[vdW-DF-C09] HfV3N4 (space group Cmmm): ΔEf = -1.62 eV/atom
[WC] In₂NAs (space group #8) (remark: doubtful: it includes the strain energy of another functional's geometry): ΔEf = 0.08 eV/atom
[GGA-PBEsol] Al₆P₂AsSb₃ (space group #25): ΔEf = -0.27 eV/atom
[LDA] WZrTe4, sheet (remark: doubtful: it includes the strain energy of another functional's geometry): ΔEf = -0.27 eV/atom
[revTPSS] K₄CdP₂ (space group #166): ΔEf = -0.35 eV/atom
[revPBE+D3(BJ)] Ga₄P₂AsSb (space group #160) (remark: doubtful: it includes the strain energy of another functional's geometry): ΔEf = -0.21 eV/atom
[PET-OMAD-S+D3(BJ) (machine-learned potential)] CuGaBr4 (space group P2/m): ΔEf = -0.76 eV/atom
[r²SCAN] Mn₂CoPtNi₄ (space group #25) (remark: doubtful: it includes the strain energy of another functional's geometry): ΔEf = -0.22 eV/atom
[LDA] ThCr₂B₆ (space group #71) (remark: doubtful: it includes the strain energy of another functional's geometry): ΔEf = -0.63 eV/atom
[PET-OMat-S (machine-learned potential)] W₃TiSSe₇ (space group #156) (remark: doubtful: it includes the strain energy of another functional's geometry): ΔEf = -0.65 eV/atom
[GGA-PBE] Ni₃Ga₂Sn₂ (space group #8): ΔEf = -0.25 eV/atom
[PBE+U] KMnF5 (space group Cmce): ΔEf = -2.72 eV/atom